First-principles data

When K16NiMo7O32 (Pm) (ISPIN = 1) is calculated with r²SCAN+U, the E_form is -2.03 eV atom⁻¹.
We ran r²SCAN+rVV10 on Al12O17 (Cmcm) and found that its E_form is -3.16 eV atom⁻¹.
We ran r²SCAN+rVV10 on Zn4P2BrCl (I-42m) and found that its E_form is -0.60 eV atom⁻¹.
When Mg12Zn7Al2 (Cmmm) is calculated with DFT-r2SCAN, the E_form is -0.06 eV atom⁻¹.
We ran DFT-HSE06 on lithium magnesium orthophosphate (R3) and found that its E_form is -2.65 eV atom⁻¹.
We ran HSE06+D3 on yttrium oxide nitrate (C2/m) and found that its E_form is -1.74 eV atom⁻¹.
When Li14Cu12Te13 (R3) is calculated with r²SCAN+rVV10, the E_form is -0.64 eV atom⁻¹.
When MgZnWO5 (C2/m) is calculated with DFT-r2SCAN, the E_form is -2.29 eV atom⁻¹.
When Rb3Ac2AuS4 (P2/m) is calculated with DFT-r2SCAN, the E_form is -1.79 eV atom⁻¹.
When Sr10Mg21Ge15 (I4/m) is calculated with DFT (LDA), the E_form is -0.48 eV atom⁻¹.
When CuMg2GaTe4 (I-42m) is calculated with r²SCAN+rVV10, the E_form is -0.63 eV atom⁻¹.
We ran DFT-r2SCAN on Rb2ZnMn2Se4 (Ibam) and found that its E_form is -1.17 eV atom⁻¹.
We ran r²SCAN+rVV10 on lithium bichromate (P-1) and found that its E_form is -1.99 eV atom⁻¹.
When Pb3SnO6 (R3) is calculated with DFT-r2SCAN, the E_form is -1.31 eV atom⁻¹.
We ran DFT-r2SCAN on Y6Mg22Zr (R3m) and found that its E_form is -0.04 eV atom⁻¹.
We ran r²SCAN+rVV10 on Li2SiTeO6 (R3) and found that its E_form is -2.10 eV atom⁻¹.
We ran r²SCAN+rVV10 on In2SiF6 (Fm-3m) and found that its E_form is -2.75 eV atom⁻¹.
We ran r²SCAN+U on Mg2CrWO6 (P1) and found that its E_form is -2.54 eV atom⁻¹.
When Co5Ga4As2 (R-3m) is calculated with DFT-r2SCAN, the E_form is -0.07 eV atom⁻¹.
When LiTaO2 (P63/mmc) is calculated with DFT-r2SCAN, the E_form is -2.59 eV atom⁻¹.
We ran DFT-HSE06 on Cu2SiO3 (P63/mmc) and found that its E_form is -1.65 eV atom⁻¹.
We ran DFT-PBEsol on Ti3WSiB7 (Cmcm) and found that its E_form is -0.91 eV atom⁻¹.
We ran DFT-HSE06 on Mg4ZnO5 (I4/mmm) and found that its E_form is -2.52 eV atom⁻¹.
We ran DFT-r2SCAN on CuAu8In7Se16 (P2) and found that its E_form is -0.39 eV atom⁻¹.